Calculated properties

Cr4CoNiB4 (Pmmm) (1 + 1 superlattice) was studied in r2SCAN meta-GGA, where its average distance from Ni to its 4 nearest neighbors equals 1.998 Å.